Computed values

formula  system  theory  remark  result
borosilicate glass with four B to 15 Si (modelled as Si30B8O72)  reaction B-O + H2O → B-OH + H-O of one molecule with one B-O bond, at one 1.36 Å bond picked for a low transition state, with the attacked B bonded to 3 O, and the leaving O to 1 B and 1 Si at an angle of 141° to the bond, in the product  r2SCAN+rVV10  the glass is a bond-switching model  leaving-group distance d(B–O_lg) at the attacked B 2.60 Å; B–O distance (attacked atom to the molecule's O) 1.37 Å; internuclear distance r from the transferred H to the O of the attacking molecule 2.39 Å; distance of the transferred hydrogen atom from the leaving oxygen atom 0.96 Å
BPSG (Si28B6P4O75 model, Si:B:P = 14:3:2)  reaction B-O + NH3 → B-NH2 + H-O of one molecule with one B-O bond, at one 1.38 Å bond picked for a low transition state, with the attacked B bonded to 3 O, and the leaving O to 1 B and 1 P at an angle of 140° to the bond, in the product  r2SCAN+rVV10  the glass is a bond-switching model; other bonds change too  leaving-group distance d(B–O_lg) at the attacked B 3.04 Å; B–N distance (attacked atom to the molecule's N) 1.41 Å; internuclear distance r from the transferred H to the N of the attacking molecule 3.49 Å; distance of the transferred hydrogen atom from the leaving oxygen atom 0.98 Å